First-principles data

LAK with a full core hole on r²SCAN geometries predicts that an O atom (of a hydroxyl; neighbours In at 2.16 Å (which has 5 O), In at 2.36 Å (7 O), In at 2.47 Å (6 O); H at 0.979 Å; 0.98 Å from the defect) at interstitial H (charge +1; as a hydroxyl; nearest metals In at 2.7 Å, In at 2.7 Å, In at 2.8 Å, In at 2.9 Å and In at 3.0 Å) in amorphous In-Ga-O with In:Ga = 3:1 (remark: such values missed their lab check; a learned potential made the glass; includes a lasting rearrangement of the glass) has a defect-induced shift of the same atom's O K-edge onset of 1.88 eV and a centre-of-gravity shift of the O K-edge absorption spectrum with respect to the same atom in the defect-free cell of 1.11 eV.
r²SCAN with a full core hole gives an O atom (of a hydroxyl; neighbours Ga at 1.85 Å (which has 4 O), In at 2.20 Å (6 O); H at 1.003 Å; 1.0 Å from the defect) at interstitial H (charge +1; as a hydroxyl; nearest metals Ga at 2.4 Å, Ga at 2.5 Å, In at 2.6 Å, Ga at 2.9 Å and In at 3.3 Å) in amorphous In-Ga-O with In:Ga = 1:2 (remark: such values missed their lab check; a learned potential made the glass; includes a lasting rearrangement of the glass) a defect-induced shift of the same atom's O K-edge onset of 0.59 eV and a centre-of-gravity shift of the O K-edge absorption spectrum with respect to the same atom in the defect-free cell of 0.60 eV.
LAK with a full core hole on r²SCAN geometries gives an O atom (neighbours Ga at 1.86 Å (which has 4 O), Ga at 1.91 Å (5 O), In at 2.14 Å (6 O); 3.73 Å from the defect) at an O vacancy (charge +2; the missing O was bonded to 1 In and 2 Ga; nearest metals Ga at 2.5 Å, In at 2.7 Å, In at 3.4 Å, Ga at 3.6 Å and Ga at 3.7 Å) in amorphous In-Ga-O with In:Ga = 1:5 (remark: such values missed their lab check; a learned potential made the glass; includes a lasting rearrangement of the glass) a defect-induced shift of the same atom's O K-edge onset of -0.81 eV and a centre-of-gravity shift of the O K-edge absorption spectrum with respect to the same atom in the defect-free cell of 0.02 eV.
r²SCAN with a full core hole predicts that an O atom (neighbours Ga at 1.91 Å (which has 4 O), Ga at 1.93 Å (5 O), Ga at 2.24 Å (5 O), Ga at 2.27 Å (5 O); 1.55 Å from the defect) at an O vacancy (charge +2; the missing O was bonded to 3 Ga; nearest metals Ga at 1.7 Å, Ga at 2.0 Å, Ga at 2.8 Å, Ga at 3.3 Å and Ga at 3.3 Å) in glassy Ga2O3 (remark: such values missed their lab check; a learned potential made the glass; includes a lasting rearrangement of the glass) has a defect-induced shift of the same atom's O K-edge onset of -0.71 eV and a centre-of-gravity shift of the O K-edge absorption spectrum with respect to the same atom in the defect-free cell of -1.09 eV.
r²SCAN with a full core hole predicts that an O atom (neighbours Ga at 1.86 Å (which has 4 O), Ga at 1.94 Å (3 O), Zn at 1.94 Å (4 O); 3.08 Å from the defect) at an O vacancy (charge 0; the missing O was bonded to 1 Ga and 2 Zn; nearest metals Ga at 1.4 Å, Zn at 1.6 Å, Zn at 2.2 Å, Ga at 3.1 Å and Ga at 3.5 Å) in amorphous Ga-Zn-O with Ga:Zn = 1:1 (remark: such values missed their lab check; a learned potential made the glass) has a defect-induced shift of the same atom's O K-edge onset of -0.78 eV and a centre-of-gravity shift of the O K-edge absorption spectrum with respect to the same atom in the defect-free cell of -0.09 eV.
LAK with a full core hole on r²SCAN geometries gives an O atom (neighbours Ga at 1.86 Å (which has 4 O), In at 2.13 Å (5 O), In at 2.14 Å (6 O); 3.25 Å from the defect) at an O vacancy (charge +2; the missing O was bonded to 2 In and 1 Ga; nearest metals In at 2.1 Å, In at 2.4 Å, Ga at 2.8 Å, Ga at 3.1 Å and Zn at 3.3 Å) in amorphous mixed oxide of indium, gallium and zinc in the atomic proportions 2:3:1 (remark: such values missed their lab check; a learned potential made the glass; includes a lasting rearrangement of the glass) a defect-induced shift of the same atom's O K-edge onset of -0.56 eV and a centre-of-gravity shift of the O K-edge absorption spectrum with respect to the same atom in the defect-free cell of 0.27 eV.
LAK with a full core hole on r²SCAN geometries gives the O atom (of those within 4 Å) whose 1s level changes most at an O vacancy (charge +2) in amorphous mixed oxide of indium, gallium and zinc in the atomic proportions 4:1:1 (remark: such values missed their lab check; a learned potential made the glass; some sites include a lasting rearrangement of the glass) a shift in the O K-edge absorption threshold from that of the same atom with no defect, average of 31 sites of -0.25 eV, a ΔE_onset (O K-edge XAS, same atom with defect minus without, min over 31 sites) of -1.53 eV, an O K-edge XANES onset shift vs. the same atom without the defect (max of 31 sites) of 0.39 eV, a standard deviation (1σ) of the O K-edge absorption onset shift over 31 sites of 0.35 eV, a mean shift of the O K-edge absorption onset for the 5 sites coordinated by 2 In and 1 Ga, relative to the same atom in the defect-free structure of -0.25 eV and a mean O K-edge threshold shift with respect to the defect-free structure at the same site, 4 sites bonded to 2 In, 1 Ga and 1 Zn of -0.31 eV.
r²SCAN with a full core hole gives an O atom (neighbours Ga at 1.85 Å (which has 4 O), Ga at 1.87 Å (4 O), Ga at 1.92 Å (4 O); 3.99 Å from the defect) at an O vacancy (charge +2; the missing O was bonded to 2 Ga and 1 Zn; nearest metals Ga at 2.1 Å, Zn at 2.1 Å, Ga at 2.5 Å, Zn at 2.8 Å and Ga at 3.1 Å) in amorphous Ga-Zn-O with Ga:Zn = 2:1 (remark: such values missed their lab check; a learned potential made the glass; includes a lasting rearrangement of the glass) a defect-induced shift of the same atom's O K-edge onset of 0.51 eV and a centre-of-gravity shift of the O K-edge absorption spectrum with respect to the same atom in the defect-free cell of 0.08 eV.